{"compound": "hexagonal V2AsSe", "space_group": "P-6m2, hexagonal", "system": "double counting: fixed, bands: r2scan, kelvin: 600", "method": "r²SCAN+DMFT at 600 K with a fixed double counting, paramagnetic", "DMFT spectral gap in the paramagnetic state [eV]": 0.0, "max. long-lived local moment m_z (DMFT, PM phase) [Bohr magnetons]": 2.25, "largest equal-time local moment along one axis in DMFT [Bohr magnetons]": 2.64}
{"compound": "hexagonal MnRe6B3", "space_group": "P6_3mc, hexagonal", "system": "double counting: fixed, kelvin: 600", "method": "PBEsol+DMFT at 600 K with a fixed double counting, paramagnetic", "DMFT spectral gap in the paramagnetic state [eV]": 0.0, "correlation-induced mass enhancement calculated with DMFT": 1.60, "Sommerfeld coefficient γ per formula unit from DMFT [mJ/(mol K²)]": 25.1, "DMFT persistent local moment [Bohr magnetons]": 1.30, "DMFT instantaneous local magnetic moment [Bohr magnetons]": 2.33}